First-principles data

Task: estimate the PBE0-D3(BJ) result for the gas-phase reaction SeH → Se + H.
Answer: Se-H internuclear distance to the outgoing ligand in the undissociated reactant 1.468 angstrom, total Mayer-Wiberg bond order to the leaving ligand 0.99, relaxed force constant of the bond that breaks 346 N/m, net Bader charge on the leaving group in the reactant -0.09 e and electronic bond dissociation energy without fragment relaxation 322 kJ/mol

Task: estimate the r²SCAN ΔSCF result for an In atom (neighbours O at 2.06, 2.13, 2.28, 2.32 and 2.48 Å; H at 1.80 Å; nearest metal Ga at 3.01 Å; 1.8 Å from the defect) at interstitial H (charge -1; as H on metal; nearest metals In at 1.8 Å, Zn at 2.7 Å, Zn at 2.7 Å, Ga at 2.9 Å and Ga at 3.3 Å) in low-density a-InGaZnO4 model with ρ = 5.24 g·cm⁻³ (remark: not checked against measurements; a learned potential made the glass; usually not the lowest form at this charge; without the cell's charged background, about 0.2 eV higher per unit of positive charge).
Answer: In 3d core-level shift (CLS) from the mean In binding energy in the pristine film -0.42 eV

Q: What does transition-state theory with Eckart tunneling on PBE0-D3(BJ)//ωB97X-D3(BJ) give for the gas-phase proton-transfer reaction WF6 + N2H4 → W(NH2NH)F5 + HF (remark: the same calculation in ωB97M-V missed its lab check on rates)?
A: The log10(k_∞/cm³ molecule⁻¹ s⁻¹) at 100 °C is -23.8, the log10(k_∞/cm³ molecule⁻¹ s⁻¹) at 200 °C is -21.7, the log10(k_∞/cm³ molecule⁻¹ s⁻¹) at 300 °C is -20.3 and the log10(k_∞/cm³ molecule⁻¹ s⁻¹) at 400 °C is -19.3.

Q: What does r²SCAN+rVV10 give for the reaction P=O + HF → P(F)-OH of one molecule with one P=O bond in BPSG (Si28B6P4O75 model, Si:B:P = 14:3:2) (at one 1.45 Å bond picked as typical, with the attacked P bonded to O at 1.45, O at 1.57, O at 1.57 and O at 1.58 Å, and the double bond's O to P at 1.45 Å, the 1st of 2 such) (remark: not checked against measurements; the glass is a bond-switching model)?
A: The pre-reaction complex (PRC) formation energy from the free gas molecule and the empty glass host is -0.70 eV.

Task: estimate the transition-state theory on rev-vdW-DF2//r²SCAN+rVV10 result for Mo(CO)6 adsorbed on a full inhibitor layer of 1,2,4-triazole (bound by triazole + OH* → C2H2N3* + H2O; 2.7 per nm²) on a-Al2O3 with an OH site density of 7.2 sites/nm² (1.11 nm² cell, gas at 10 Pa) (remark: not checked against measurements; one patch of a glass that a learned potential made; the slab has a lower form; with estimated vibrations).
Answer: log10 θ_eq of the intact molecule at 250 °C, neglecting reactions -7.2

Q: What does DFT-PBEsol give for an adsorbed palladium cluster of 6 atoms on clean AlN(10-10) (unreacted with the surface) (remark: the same calculation in r2SCAN+rVV10 missed its lab check; a larger cell may hold a lower, longer shape; the program warned about an electronic state)?
A: The energy of the heaped or upright form less the flat-lying form is 0.34 eV.

Task: estimate the r²SCAN on PBEsol geometries result for randomly placed Ti vacancies in Ti5Si3 (P63/mcm) (6.2 per 100 lattice sites, or 10% of the Ti sites).
Answer: g(E_F), electronic density of states per atom at the Fermi level 0.56 states/(eV atom)

Q: What does LAK on r²SCAN geometries give for a Ga atom (bonded to 5 O; 3.99 Å from the defect) at interstitial H (charge +1; as a hydroxyl; nearest metals Ga at 2.3 Å, Zn at 2.5 Å, Ga at 2.5 Å, Ga at 2.5 Å and Zn at 2.8 Å) in non-crystalline In–Ga–Zn oxide with [In]:[Ga]:[Zn] = 1:4:1 (remark: such values missed their lab check; a learned potential made the glass)?
A: The nuclear quadrupole coupling constant C_Q of ⁷¹Ga is -17.0 MHz.